DFT results

Formula & Space group & Method & Elastic stiffness c33 [GPa] & Elastic stiffness c44 [GPa] & Poisson's ratio from the Hill-averaged bulk and shear moduli & Longitudinal wave velocity of the polycrystalline aggregate [km/s] & S-wave velocity of the polycrystalline material [km/s] & Elastic Debye temperature θ$_{D}$ [K] \\
\hline
K$_{2}$NaNbO$_{4}$ & I$\bar{4}$, tetragonal & PBEsol & 28.74 & 19.54 & 0.361 & 3.994 & 1.863 & 234.2 \\